Calculated properties

PBEsol gives MoW2Nb3(110) surface (P4mm) (slab thickness = 9.0 Å) a γ_surf of 2.90 J/m2.